DFT results

Q: What does r²SCAN give for the Ru2ScY(111) surface (space group Fm-3m)?
A: The surface energy is 1.9 J/m².

Q: What does r²SCAN give for the Ba7Nb4O24RbSc4(001) surface (space group Cm) (remark: may be polar)?
A: The surface energy is 1.0 J/m².

Q: What does r²SCAN give for the Lu2O7Sc3(31-1) surface (space group C2/m)?
A: The surface energy is 1.3 J/m².

Q: What does r²SCAN give for the (102) surface of MnSi2 (space group I4/mmm)?
A: The surface energy is 1.7 J/m².

Task: estimate the r²SCAN result for the Sn3Y5(10-10) surface (space group P63/mcm).
Answer: surface energy 1.2 J/m²

Q: What does r²SCAN+rVV10 give for the As2In2TeZn(11-22) surface (space group P3m1)?
A: The surface energy is 0.8 J/m².

Task: estimate the r²SCAN result for the Ge2Ir3Li(101) surface (space group Pnma).
Answer: surface energy 1.4 J/m²

Task: estimate the r²SCAN+rVV10 result for the AcCu3(010) surface (space group Pnma).
Answer: surface energy 1.2 J/m²

Task: estimate the r²SCAN result for the AlNi5P(112) surface (space group P4/mmm) (no spin).
Answer: surface energy 1.7 J/m²

Q: What does r²SCAN+rVV10 give for the N11Sc7Ta2(001) surface (space group P4/mmm)?
A: The surface energy is 1.1 J/m².

Task: estimate the r²SCAN result for the Al2Ni8P(118) surface (space group I4/mmm) (no spin).
Answer: surface energy 2.1 J/m²

Q: What does r²SCAN give for the (010) surface of Sc2NiGe6 (space group Cmmm) (no spin)?
A: The surface energy is 1.2 J/m².